Computed values

Task: estimate the r²SCAN+rVV10//rev-vdW-DF2 result for the reaction Ni(tmeda)Cl* + AlH(CH3)2Cl* → NiH(tmeda)Cl* + Al(CH3)2Cl* on Al-terminated NiAl(100) (tmeda: tetramethylethylenediamine) (remark: the same calculation in rev-vdW-DF2 missed its lab check; a bond is so stretched that an adsorbate may be little more than its pieces; the barrier may be far too high, as the path may not begin at the reactant's lowest pose; no saddle, as the path falls straight to the products).
Answer: forward barrier on the proposed reaction coordinate, measured from the reactants adsorbed apart from each other 0.25 eV

Task: estimate the RPBE//rev-vdW-DF2 result for HCl_ads + O_ads -> OH_ads + Cl_ads on RhAl(110) (mixed Al/Rh-terminated) (remark: no saddle, as the path falls straight to the products; the top lies below the separated reactants or products).
Answer: forward barrier on the proposed reaction coordinate, measured from the reactants adsorbed apart from each other -0.15 eV

Task: estimate the rev-vdW-DF2 result for the elementary step Hf(NH)F3* + H* → Hf(NH)F2* + HF* on Hf/N-terminated HfN(100) (remark: this method missed its lab check; freeing the products takes more than this barrier; a much lower path may exist; no saddle, and the path may rise further; a reactant or product has no intact minimum).
Answer: forward barrier on the proposed reaction coordinate, measured from the reactants adsorbed apart from each other 3.06 eV

Task: estimate the optB88-vdW//rev-vdW-DF2 result for the reaction Ir(acac)(CO)2* + O* → Ir(CH3C(O)CHC(CH2)O)(CO)2* + OH* on Ir(100) (acac: acetylacetonate) (remark: the same calculation in rev-vdW-DF2 missed its lab check; no saddle was found on the path).
Answer: forward barrier on the proposed reaction coordinate, measured from the reactants adsorbed apart from each other 0.76 eV